1. LiYI4 (space group P2/m): r2SCAN shifted to the HSE06 gap with spin–orbit coupling refractive index at 589 nm (at 44° from c) 2.10, refractive index at 589 nm (along b) 2.15, refractive index at 589 nm (at 26° from a) 2.20